In-site-doped InSb (F-43m) with 2.3×10²⁰ Mg atoms per cm³ (1.56% of that sublattice) (periodic array of neutral dopants, at the undoped r2SCAN+rVV10 lattice, no spin-orbit coupling) was studied in r2SCAN (remark: the same calculation in HSE06 missed its lab check), where its rise of the absorption edge equals 0.283 eV, its optical effective mass of the holes equals 0.372 m_e and its unscreened plasma energy equals 0.914 eV.
In-site-doped InP (F-43m) with 3.1×10²⁰ Hg atoms per cm³ (1.56% of that sublattice) (periodic array of neutral dopants, at the undoped r2SCAN+rVV10 lattice, no spin-orbit coupling) was studied in TASK on r2SCAN geometries (remark: the same calculation in HSE06 missed its lab check), where its rise of the absorption edge (undoped host with as many holes in rigid bands) equals 0.213 eV, its optical effective mass (undoped host with as many holes in rigid bands) equals 0.487 m_e and its unscreened plasma energy (undoped host with as many holes in rigid bands) equals 0.932 eV.
Si-doped InN (P63mc, 6.25% of In sites substituted, 2.0×10²¹ cm⁻³) (periodic array of neutral dopants, at the undoped r2SCAN lattice, no spin-orbit coupling) was studied in r2SCAN (remark: the same calculation in HSE06 missed its lab check), where its rise of the absorption edge (undoped host with as many electrons in jellium) equals 2.300 eV, its optical effective mass (undoped host with as many electrons in jellium) equals 0.577 m_e and its unscreened plasma energy (undoped host with as many electrons in jellium) equals 2.19 eV.
Within TASK on r2SCAN geometries, Te-site-doped ZnTe (F-43m) with 5.6×10²⁰ P atoms per cm³ (3.12% of that sublattice) (periodic array of neutral dopants, at the undoped r2SCAN+rVV10 lattice, no spin-orbit coupling) (remark: the same calculation in HSE06 missed its lab check) is found to have a rise of the absorption edge of 0.232 eV, an optical effective mass of the holes of 0.528 m_e and a unscreened plasma energy of 1.20 eV.
Within TASK on r2SCAN geometries, the P6₃mc phase of InN with 2.78% of its indium atoms replaced by silicon (8.9×10²⁰ cm⁻³) (periodic array of neutral dopants, at the undoped r2SCAN lattice, no spin-orbit coupling) (remark: the same calculation in HSE06 missed its lab check) is found to have a rise of the absorption edge (undoped host with as many electrons in rigid bands) of 1.693 eV, an optical effective mass (undoped host with as many electrons in rigid bands) of 0.390 m_e and a unscreened plasma energy (undoped host with as many electrons in rigid bands) of 1.77 eV.
InP (space group F-43m) doped with Hg to 1.2×10²¹ cm⁻³ (6.25% substitution of In) (periodic array of neutral dopants, at the undoped r2SCAN+rVV10 lattice, no spin-orbit coupling) was studied in TASK on r2SCAN geometries (remark: the same calculation in HSE06 missed its lab check), where its rise of the absorption edge (undoped host with as many holes in rigid bands) equals 0.502 eV, its optical effective mass (undoped host with as many holes in rigid bands) equals 0.520 m_e and its unscreened plasma energy (undoped host with as many holes in rigid bands) equals 1.80 eV.
Within LAK on r2SCAN geometries, Sb-site-doped InSb (F-43m) with 9.0×10²⁰ S atoms per cm³ (6.25% of that sublattice) (periodic array of neutral dopants, at the undoped r2SCAN+rVV10 lattice, no spin-orbit coupling) (remark: the same calculation in HSE06 missed its lab check) is found to have a rise of the absorption edge (undoped host with as many electrons in rigid bands) of 1.071 eV, an optical effective mass (undoped host with as many electrons in rigid bands) of 0.210 m_e and a unscreened plasma energy (undoped host with as many electrons in rigid bands) of 2.43 eV.
rutile GeO₂ (P42/mnm) containing 1.5×10²¹ cm⁻³ substitutional F on O sites (2.08% site fraction) (periodic array of neutral dopants, at the undoped r2SCAN lattice, no spin-orbit coupling) was studied in TASK on r2SCAN geometries (remark: the same calculation in HSE06 missed its lab check), where its rise of the absorption edge (undoped host with as many electrons in rigid bands) equals 1.458 eV, its optical effective mass (undoped host with as many electrons in rigid bands) equals 0.500 m_e and its unscreened plasma energy (undoped host with as many electrons in rigid bands) equals 2.03 eV.
Within TASK on r2SCAN geometries, the P6₃mc phase of InN with 1.39% of its indium atoms replaced by tin (4.5×10²⁰ cm⁻³) (periodic array of neutral dopants, at the undoped r2SCAN lattice, no spin-orbit coupling) (remark: the same calculation in HSE06 missed its lab check) is found to have a rise of the absorption edge (undoped host with as many electrons in rigid bands) of 1.279 eV, an optical effective mass (undoped host with as many electrons in rigid bands) of 0.308 m_e and a unscreened plasma energy (undoped host with as many electrons in rigid bands) of 1.41 eV.